Formula & System & Theory & Remark & Result \\
\hline
bare (110) surface of rutile TiO$_{2}$ & etch step *TiBr + HBr(g) → *TiBr-Br + H (on 1 O) (HBr splitting its H-Br bond; once the site has reacted with 1 HBr), 1.15 nm² slab cell & r²SCAN+rVV10 & other bonds change too; sensitive to the slab's thickness; the product isn't quite the equation's & zero-point correction to the reaction energy (from the separated reactants to the product) 0.18 eV \\
Cl/Si(100)-(2×1) with Cl-Si-Si-Cl dimers & etch step (*Si)2(*SiCl)SiCl + HCl(g) → (*Si)2SiCl2 + *SiHCl (HCl breaking the Si-Si dimer bond; doped with P; P in place of a subsurface Si, two bonds from the site), A$_{cell}$ = 1.18 nm² & r²SCAN+rVV10 & a state is metallic, and so sensitive to the k-mesh; for very heavy doping, and the dopant's effect is uncertain by about 0.1 eV & zero-point correction to the reaction energy (from the separated reactants to the product) 0.06 eV \\
otherwise clean silicon (001)-(2×1) surface whose top atomic layer is germanium & reaction SiHCl* → Si* + HCl(g) (elimination from an adsorbed fragment; the group's Cl leaves with one of its own H atoms) bridging neighbouring atoms of two dimers in one row (Ge and Ge), in-plane supercell area 2.36 nm² & r²SCAN+rVV10 & the initial surface has a lower form & zero-point correction to the reaction energy (to the separated products) -0.07 eV \\
Mo(110) with 3.6 F per nm² on its terrace & etch step *MoOF2 + *F → MoOF3(g) (the Mo is an adatom, and takes F from the terrace), 1.12 nm² cell & r²SCAN+rVV10 & the open-shell product is less sure & zero-point correction to the reaction energy (to the separated products) -0.03 eV \\
hydroxylated monoclinic HfO2(001), with 7.6 bridging OH per nm² & reaction O-H* + (O)2Hf(NEtMe)2* → (O)3Hf(NEtMe)* + HNEtMe (later ligand exchange; following O-H* + Hf(NEtMe)4 → O-Hf(NEtMe)3* + HNEtMe and then O-H* + O-Hf(NEtMe)3* → (O)2Hf(NEtMe)2* + HNEtMe; the grafted Hf is bonded to three O of the surface), 1.06 nm² cell & r²SCAN+rVV10 & may be largely strain & zero-point correction to the reaction energy (to the separated products) 0.00 eV \\
a-InGaZnO$_{4}$ surface, OH coverage 6.9 nm⁻² & reaction O-H* + O-SiMe2(NMe2)* → (O)2SiMe2* + HNMe2 (later ligand exchange; following O-H* + SiMe2(NMe2)2 → O-SiMe2(NMe2)* + HNMe2; the grafted Si is bonded to one O of the surface), in-plane supercell area 1.16 nm² & r²SCAN+rVV10 & may be largely strain; one patch of a glass that a learned potential made; other bonds change too & zero-point correction to the reaction energy (to the separated products) 0.04 eV \\
silanol-terminated SiO$_{2}$(101) in the α-cristobalite structure, α$_{OH}$ = 4.9 OH/nm² (single silanols only) & reaction Y-O-H* + Hf(NMe2)4 → Y-O-Hf(NMe2)3* + HNMe2 (next cycle's ligand exchange; following O-H* + YCp3 → O-Y(C5H5)2* + CpH and then O-Y(C5H5)2* + H2O → O-Y(C5H5)(OH)* + CpH and then O-Y(C5H5)(OH)* + H2O → O-Y(OH)2* + CpH; the grafted Y is bonded to three O and one OH of the surface), in-plane supercell area 1.63 nm² & r²SCAN+rVV10 & a surface group had already gained or lost an atom, unlike in the equation; other bonds change too; the reference surface relaxed to a lower form; the starting fragment isn't quite the equation's & zero-point correction to the reaction energy (from the separated reactants to the separated products) 0.10 eV \\
H-precovered InN(0001) & reaction H(g) + H* → H2(g) (abstraction by a radical) at a surface In atom, 0.75 ML H coverage, 1.30 nm² surface cell & r²SCAN+rVV10 & - & zero-point correction to the reaction energy (from the separated reactants to the separated products) 0.11 eV \\
bare TiN(100) & etch step SF6(g) → 2 F (each on 1 Ti) + SF4 (on 1 Ti), where the SF4 is held only through its F, with no bond from its S to the surface (SF6 breaking its S-F bond), 1.16 nm² cell & r²SCAN+rVV10 & - & zero-point correction to the reaction energy (from the separated reactants to the product) -0.14 eV \\
bare C54-TiSi2(001) & etch step Cl2(g) → 2 Cl (each on 1 Ti) (Cl2 breaking its Cl-Cl bond), 1.57 nm² slab cell & r²SCAN+rVV10 & the surface is metastable, as it has a lower form & zero-point correction to the reaction energy (from the separated reactants to the product) 0.02 eV \\
glassy MgSiO$_{3}$ & reaction Si-O + NH3 → Si-NH2 + H-O of one molecule with one Si-O bond, at one 1.56 Å bond picked for a low transition state and for a low product, with the attacked Si bonded to 4 O, and the leaving O to 1 Si and 1 Mg at an angle of 135° to the bond & r²SCAN+rVV10 & a learned potential made the glass; other bonds change too; the attacked bond doesn't fully break & zero-point correction to the reaction energy (from the free gas and the empty glass) 0.12 eV \\
clean (110) surface of GaSb & reaction Te (adatom) + Sb (top layer) → Te (top layer) + Sb (adatom) (an adatom's exchange into the top layer), in-plane supercell area 1.58 nm² & r²SCAN+rVV10 & - & zero-point correction to the reaction energy 0.00 eV \\